{"compound": "an adlayer of atomic N on Al/Ru-terminated RuAl(110)", "system": "1.01 nm² cell", "method": "r2SCAN+rVV10//rev-vdW-DF2", "remark": "not checked against measurements; the surface itself rearranges; at best metastable in rev-vdW-DF2; may be far too high, as forms that rebuild the surface were set aside; the slab's lower magnetic state isn't used", "average formation energy per adsorbate with respect to N₂ gas, 13.8 adsorbates/nm² [eV]": -0.20}
{"compound": "Cp adlayer on Al-terminated Ni₂Al₃(10-11)", "system": "1.93 nm² of surface per periodic cell", "method": "RPBE//rev-vdW-DF2", "remark": "not checked against measurements; at best metastable in rev-vdW-DF2; a forced packing, past saturation", "mean energy of formation per adsorbate from CH₄(g) and H₂(g) at 6.2 per nm² [eV]": 8.06}
{"compound": "NH overlayer on the Al/Cu-terminated θ-CuAl₂(101) surface", "system": "1.41 nm² of surface per periodic cell", "method": "optB88-vdW//rev-vdW-DF2", "remark": "not checked against measurements; lies above a mixture of thinner and denser layers in rev-vdW-DF2", "mean energy of formation per adsorbate from NH₃(g) and H₂(g) at 2.1 per nm² [eV]": -0.99}